DFT results

Calculations on RbNa2BN2 (I4/mmm) with PBEsol+D3(BJ) yield a frequency of the lowest Γ-point optical mode (negative values denote imaginary frequencies) of 101.0 1/cm.